transition-state theory on rev-vdW-DF2//r2SCAN+rVV10 predicts that the reaction Ta(NMe2)5 → Ta(NMe2)4* + NMe2* (Ta(NMe2)5 = pentakis(dimethylamido)tantalum) at a full inhibitor layer of acetylacetone (enol) (bound by Hacac → C5H7O2* + ½ H2; 2.7 per nm²) on clean Cu(111) surface (1.48 nm² cell, gas at 10 Pa) (remark: not checked against measurements; a product has no bond to the surface, and might desorb; an unconfirmed saddle; the inhibitors move aside, over an unknown barrier; the product can fall back, so it assumes a further step that takes 1 s; with estimated vibrations) has a base-10 logarithm of the per-site net rate in s⁻¹ at 150 °C, assuming no competing reactions of -28.7, a base-10 logarithm of the per-site net rate in s⁻¹ at 250 °C, assuming no competing reactions of -26.1 and a base-10 logarithm of the per-site net rate in s⁻¹ at 350 °C, assuming no competing reactions of -24.3.